Computed values

Task: estimate the PW91 result for rhombohedral aluminum(III) oxide (R3m) (+2.4% [0001] uniaxial strain).
Answer: lowest Γ-point phonon frequency excluding acoustic modes (imaginary reported as negative) 192.2 cm-1

Q: What does GGA-PBE give for tetragonal InScY2N4 (I4/mmm)?
A: The lowest Γ-point phonon frequency excluding acoustic modes (imaginary reported as negative) is 94.68 cm-1.

Task: estimate the PET-OMat-S (machine-learned potential) result for Nb2C (R-3m).
Answer: lowest Γ-point phonon frequency excluding acoustic modes (imaginary reported as negative) 172.2 cm-1

Task: estimate the GGA-PBE result for monoclinic GaIn3NAs3 (Pm).
Answer: lowest Γ-point phonon frequency excluding acoustic modes (imaginary reported as negative) 44.53 cm-1

Q: What does PET-OMAD-S (machine-learned potential) give for SiC2 (P-3m1) (+1% biaxial strain in the (0001) plane, other dimensions held)?
A: The lowest Γ-point phonon frequency excluding acoustic modes (imaginary reported as negative) is 185.5 cm-1.

Task: estimate the DFT-LDA result for CsCl-type ZnLa (under biaxial strain of -3% in the (111) plane, other dimensions fixed).
Answer: lowest Γ-point phonon frequency excluding acoustic modes (imaginary reported as negative) 120.7 cm-1

Task: estimate the SevenNet-0 (machine-learned potential) result for rhombohedral AlGaIn2S6 (R3).
Answer: lowest Γ-point phonon frequency excluding acoustic modes (imaginary reported as negative) 43.43 cm-1

Task: estimate the PBE+D3(BJ)-ATM result for tetragonal InScN2 (P4/mmm) (+2% [001] uniaxial strain).
Answer: lowest Γ-point phonon frequency excluding acoustic modes (imaginary reported as negative) 149.8 cm-1